Computed values

tetragonal YPtZnAl$_2$(100) slab in I4mm, film thickness 12.2 Å by TM -> density of electronic states g(E) within roughly 0.2 eV on either side of the Fermi level 0.687 states/eV per atom
monoclinic Ga$_2$B$_3$N$_3$As$_2$ in Cm by r2SCAN-L -> density of electronic states g(E) within roughly 0.4 eV on either side of the Fermi level 0.154 states/eV per atom
ZrRh5Al4 in P4/mmm by LDA (remark: doubtful: it includes the strain energy of another functional's geometry) -> E$_f$ -1.04 eV/atom
monoclinic Sc$_2$CuSe in P2$_1$/m, substitutional sulfur impurity at the selenium site (SSe), 1 in every 8 substituted by r2SCAN -> substitution energy E$_{sub}$ -0.62 eV
orthorhombic ScGaAl$_2$N$_4$ in Cmmm by HSE06 -> calculated largest eigenvalue gap in the neighborhood of the Fermi level 3.473 eV, calculated gap between the highest occupied and lowest unoccupied levels 3.473 eV
rhombohedral Y$_2$Hf$_2$Ir$_3$ in R-3m by r2SCAN -> volume per atom 20.9 Å^3/atom
Ru3Pt in P63/mmc, Cu substituting for Ru, 1 in 18 by HSE06 -> substitution energy E$_{sub}$ 0.22 eV
monoclinic NbMoSe$_4$ in C2/m, sheet, 2 layers thick by HSE06+D3(BJ) -> workfunction 5.73 eV
CaPd2Sn in P63/mmc, neutral Ca interstitial, 32-atom cell by r2SCAN -> largest host-atom relaxation distance 0.741 Å
Zr2MoSi6 in C222, neutral Zr vacancy, 36-atom cell, from the pure elements by LDA (remark: doubtful: it includes the strain energy of another functional's geometry) -> formation energy E$_f$ 4.57 eV
monoclinic Mg$_2$RuIrZn$_2$ in Pm by r2SCAN -> a-axis length 3.004 Å, b 4.328 Å, lattice constant c 6.943 Å, calculated density 8.904 g/cc, mean nearest-neighbour distance 2.663 Å, average distance d$_{avg}$ from Mg to the 12 nearest atoms 2.767 Å
orthorhombic Y$_3$GaS$_6$ in Cmc2$_1$ by PBEsol (remark: doubtful) -> CBM effective mass 0.57 m_0